DFT results

LuB₂C₂ (space group #127)
functional: r2SCAN meta-GGA
room-temperature resistivity: 19.5 uOhm cm

Nb-V compound Nb₅V₂ (space group #166)
functional: r2SCAN meta-GGA
room-temperature resistivity: 40.6 uOhm cm

Ir-Li-Al compound Ir₅LiAl₄ (space group #123)
functional: r2SCAN meta-GGA
room-temperature resistivity: 3.0 uOhm cm

Sc-Au-Cu compound ScAuCu (space group #63)
functional: r2SCAN meta-GGA
room-temperature resistivity: 15.3 uOhm cm

Ti₅TaC₄Si₂ (space group #156)
functional: r2SCAN meta-GGA
room-temperature resistivity: 30.0 uOhm cm

BaZn2AlGe (space group Imm2)
functional: r2SCAN meta-GGA
room-temperature resistivity: 29.3 uOhm cm

Ba-Cu-Al compound BaCuAl₆ (space group #123)
functional: DFT (PBEsol)
room-temperature resistivity: 15.5 uOhm cm

Y3Ni2CuAl3 (space group P-62m)
functional: DFT (PBEsol)
room-temperature resistivity: 31.6 uOhm cm

La-Ni-Zn compound La₂Ni₂Zn (space group #71)
functional: DFT (PBEsol)
room-temperature resistivity: 66.1 uOhm cm

Sr₂Si₃Al (space group #187)
functional: DFT (PBEsol)
room-temperature resistivity: 37.6 uOhm cm

Li-Rh-Ga compound Li₂RhGa (space group #216)
functional: r2SCAN meta-GGA
room-temperature resistivity: 8.3 uOhm cm

lanthanum cobalt germanide LaCoGe₃ (space group #107)
functional: DFT (PBEsol)
room-temperature resistivity: 25.1 uOhm cm

WMoPt2 (space group I4/mmm)
functional: DFT (PBEsol)
room-temperature resistivity: 25.3 uOhm cm

Ti-Mo-Cu compound TiMoCu (space group #129)
functional: DFT (PBEsol)
room-temperature resistivity: 12.5 uOhm cm

SrAgGa (space group Imm2)
functional: r2SCAN meta-GGA
room-temperature resistivity: 37.0 uOhm cm

Zr2MoRh (space group Fm-3m)
functional: r2SCAN meta-GGA
room-temperature resistivity: 14.2 uOhm cm

scandium hafnium aluminum nitride Sc₂HfAlN (space group #123)
functional: r2SCAN meta-GGA
room-temperature resistivity: 25.6 uOhm cm

tungsten zirconium titanium nitride WZrTi₂N₄ (space group #25)
functional: DFT (PBEsol)
room-temperature resistivity: 32.1 uOhm cm

Ni2CuAl (space group Pmmm)
functional: r2SCAN meta-GGA
room-temperature resistivity: 5.5 uOhm cm

niobium tungsten vanadium carbide NbWVC₃ (space group #38)
functional: DFT (PBEsol)
room-temperature resistivity: 57.4 uOhm cm

ruthenium copper phosphide RuCuP (space group #216)
functional: DFT (PBEsol)
room-temperature resistivity: 14.0 uOhm cm

Zr-Nb-Au compound Zr₂NbAu (space group #123)
functional: DFT (PBEsol)
room-temperature resistivity: 31.6 uOhm cm

ZrTiPd2Si4 (space group P4mm)
functional: r2SCAN meta-GGA
room-temperature resistivity: 54.9 uOhm cm

Zr-In-Ga compound ZrInGa₂ (space group #119)
functional: r2SCAN meta-GGA
room-temperature resistivity: 12.1 uOhm cm